DFT results

| Compound | Symmetry | System | measured | Theory | Remark | Result |
|---|---|---|---|---|---|---|
| rhombohedral Ni3PtFe3 | #160 | - | - | DFT (PBE) | - | net magnetization 1.5 Bohr magnetons per atom |
| trigonal ZrGeSi2O8 | #156 | - | - | PET-OMAD-S (machine-learned potential) | - | V/N 21 A^3/atom |
| trigonal Sn2InAu | #164 | - | - | DFT-LDA | - | ΔE_f -0.1 eV atom⁻¹ |
| AlP | Fm-3m | on the lattice of AlAs | unstrained AlP (phase not stated): band gap 2.45 eV (approximate) | DFT-LDA | - | calculated bandgap 0.0 eV |
| monoclinic SnMg4SiO8 | #12 | - | - | r2SCAN meta-GGA | - | reciprocal of the direction-averaged inverse hole effective mass 3.595 m_e |
| monoclinic SnGeSi10 | #8 | +1.2% equibiaxial strain in (001) | - | DFT (PBEsol) | - | lattice parameter along the a axis 17.30 Å; b lattice parameter 3.963 Å; c-axis length 7.798 Å; D_calc 3.016 g/cc; mean nearest-neighbor separation 2.387 Å; min. Si–1NN distance 2.347 Å |
| trigonal Sn3C2Ge | #156 | - | - | MACE-MPA-0 (machine-learned potential) | - | min. optical phonon freq. at Γ (imag. as negative) 13.25 1/cm |
| InAg7O4 | C2/m | - | - | SevenNet-l3i5 (machine-learned potential) | doubtful: it relaxed to a cell whose proportions differ from the given one's by over 8% | Voigt–Reuss–Hill shear modulus 4.59 GPa; VRH Young's modulus 13.18 GPa; VRH Poisson's ratio 0.435; isotropic aggregate V_P 2.417 km/s; isotropic aggregate V_S 0.820 km/s; θ_D from the mean sound velocity 104.2 K |
| InGa2As3 | Imm2 | - | - | PET-OMat-S (machine-learned potential) | - | V/N 26 A^3/atom |
| FeCu3 | P4/mmm | +2.4% biaxial strain in the (001) plane | - | EAM (force field) | - | V/N 12 A^3/atom |
| orthorhombic Ta3CB2 | #38 | - | - | DFT (PBEsol) | - | ΔE_f -0.4 eV atom⁻¹ |
| cubic PtPd | #227 | - | - | DFT-LDA | - | V/N 14 A^3/atom |
| orthorhombic GeSiO4 | #65 | under uniaxial strain of -1% in the [001] direction | - | PET-OMat-S (machine-learned potential) | - | V/N 9 A^3/atom |
| rutile ZnF2 | P42/mnm | - | highest zone-centre phonon 522 cm⁻¹ (rutile, B2g Raman) | DFT (PBE) | without LO-TO splitting | highest-frequency Γ mode without LO–TO splitting 484 1/cm |
| cubic GaNa3F6 | #225 | - | - | HSE06 hybrid DFT | - | calculated bandgap 7.8 eV |
| α-NiS | #194 | under uniaxial strain of +1% in the [1-100] direction | - | DFT (PBEsol) | - | strain averaged over the two transverse directions -0.411 % |